Calculated properties

formula  symmetry  system  method  result  experiment
AlSc₂B₆  #191  -  r²SCAN  D_calc 3.55 g/cm³; cohesive energy Ec 6.04 eV per atom; DOS at the Fermi level 0.229 per eV per atom  -
Ca2Mg2Zn15  R-3m  -  r²SCAN  D_calc 5.90 g/cm³; energy above the convex hull of competing phases 29 meV atom⁻¹; cohesive energy Ec 1.76 eV per atom; DOS at the Fermi level 0.33 per eV per atom  -
Bi₂RhMnSb  #65  -  r2SCAN+rVV10  D_calc 9.58 g/cm³; cohesive energy Ec 3.63 eV per atom; DOS at the Fermi level 0.38 per eV per atom  -
BaP2  P21/c  -  r2SCAN+rVV10  D_calc 4.14 g/cm³; energy above the convex hull of competing phases -5 meV atom⁻¹; cohesive energy Ec 4.12 eV per atom  -
CsTbMgTe3  Cmcm  -  HSE06  D_calc 5.00 g/cm³; energy above the convex hull of competing phases -12 meV atom⁻¹  -
Pb₃As₂Te₂S₄  #166  -  r2SCAN+rVV10  D_calc 6.72 g/cm³; energy above the convex hull of competing phases 37 meV atom⁻¹; cohesive energy Ec 3.34 eV per atom  -
ScCuSrS₃  #63  -  r²SCAN  D_calc 4.03 g/cm³; energy above the convex hull of competing phases -46 meV atom⁻¹; cohesive energy Ec 4.96 eV per atom  -
Fe₂MnB₄  #71  -  r²SCAN  D_calc 6.28 g/cm³; energy above the convex hull of competing phases 31 meV atom⁻¹; cohesive energy Ec 5.61 eV per atom; DOS at the Fermi level 0.26 per eV per atom  -
Os₅Fe₁₁  #123  -  r²SCAN  D_calc 12.84 g/cm³; energy above the convex hull of competing phases 84 meV atom⁻¹; cohesive energy Ec 5.66 eV per atom; DOS at the Fermi level 0.55 per eV per atom  -
Si₂₃CSe₄₈  #5  -  rev-vdW-DF2  D_calc 3.73 g/cm³; energy above the convex hull of competing phases 53 meV atom⁻¹  -
In₇Sc₂₄PrS₄₈  #146  -  r2SCANh  D_calc 3.43 g/cm³; energy above the convex hull of competing phases 51 meV atom⁻¹  -
Ba3AlP3  Cmce  -  r2SCAN+rVV10  D_calc 4.17 g/cm³; energy above the convex hull of competing phases -35 meV atom⁻¹; cohesive energy Ec 4.26 eV per atom  -
ZrMoSi  Pnma  -  r²SCAN  D_calc 7.07 g/cm³; energy above the convex hull of competing phases -61 meV atom⁻¹; cohesive energy Ec 6.09 eV per atom; DOS at the Fermi level 0.42 per eV per atom  -
TcBa₃O₆  #12  -  r²SCAN  D_calc 5.99 g/cm³; energy above the convex hull of competing phases 43 meV atom⁻¹; cohesive energy Ec 5.43 eV per atom  -
Fe₃MgCa₄O₈  #81  -  r2SCAN+U  D_calc 3.88 g/cm³  -
Fe4Co5  I4/mmm  -  r²SCAN  D_calc 8.42 g/cm³; energy above the convex hull of competing phases -2 meV atom⁻¹; cohesive energy Ec 4.90 eV per atom; DOS at the Fermi level 0.33 per eV per atom  -
InCo₈B₁₅O₃₂  #1  -  r2SCAN+U  D_calc 4.56 g/cm³  -
InGe₂Bi  #122  -  r2SCAN+rVV10  D_calc 6.41 g/cm³; energy above the convex hull of competing phases 190 meV atom⁻¹; cohesive energy Ec 3.16 eV per atom; DOS at the Fermi level 0.10 per eV per atom  -
AgTl₃Te₂  #14  -  r2SCAN+rVV10  D_calc 8.84 g/cm³; energy above the convex hull of competing phases -1 meV atom⁻¹; cohesive energy Ec 2.83 eV per atom  -
TiScLaSrO₆  #7  without spin polarization  r²SCAN  D_calc 5.47 g/cm³; cohesive energy Ec 6.79 eV per atom  -
KMgAsO4  Pna21  -  r²SCAN  D_calc 3.03 g/cm³; energy above the convex hull of competing phases 38 meV atom⁻¹; cohesive energy Ec 4.52 eV per atom  -
Hf₁₂Sc₄N₁₅F  #229  without spin polarization  r²SCAN  D_calc 11.37 g/cm³; cohesive energy Ec 7.13 eV per atom; DOS at the Fermi level 0.265 per eV per atom  -
PtGe₃  #64  -  r²SCAN  D_calc 9.81 g/cm³; energy above the convex hull of competing phases 185 meV atom⁻¹; cohesive energy Ec 4.40 eV per atom; DOS at the Fermi level 0.34 per eV per atom  -
CuCd2GaSe4  I-42m  -  r2SCAN+rVV10  D_calc 5.64 g/cm³; energy above the convex hull of competing phases 21 meV atom⁻¹; cohesive energy Ec 3.19 eV per atom  -
MnCaGe₂O₆  #15  -  r2SCAN+U  D_calc 4.50 g/cm³; energy above the convex hull of competing phases -12 meV atom⁻¹  -
GaTa  #123  -  r²SCAN  D_calc 12.78 g/cm³; energy above the convex hull of competing phases 169 meV atom⁻¹; cohesive energy Ec 5.55 eV per atom; DOS at the Fermi level 0.40 per eV per atom  -
SnNiTh  #216  -  r²SCAN  D_calc 9.63 g/cm³; energy above the convex hull of competing phases -107 meV atom⁻¹; cohesive energy Ec 5.35 eV per atom  -
SrRu3O9  P21/m  -  r²SCAN  D_calc 5.60 g/cm³; energy above the convex hull of competing phases 53 meV atom⁻¹; cohesive energy Ec 4.94 eV per atom; DOS at the Fermi level 0.38 per eV per atom  -
AuBe5-type ZrNi5  F-43m  -  r²SCAN  D_calc 8.70 g/cm³; energy above the convex hull of competing phases 0 meV atom⁻¹; cohesive energy Ec 5.13 eV per atom; DOS at the Fermi level 0.68 per eV per atom  -
ilmenite nickel titanate  #148  -  r2SCAN+U  D_calc 5.07 g/cm³; energy above the convex hull of competing phases -7 meV atom⁻¹  density 5 g/cm³ (hexagonal, 298 K)
beta-tin selenide  -  -  r2SCAN+rVV10  D_calc 6.21 g/cm³; energy above the convex hull of competing phases 20 meV atom⁻¹; cohesive energy Ec 3.54 eV per atom  SnSe (Pnma): cohesive energy 619 kJ/mol (heats of formation); SnSe (orthorhombic, Pnma): density 6.179 g/cm³ (300 K)
neodymium tungstate (Nd₂W₃O₁₂)  #15  -  HSE06  D_calc 6.85 g/cm³; energy above the convex hull of competing phases -23 meV atom⁻¹  density 7030 kg/m³, or 7.03 g/cm³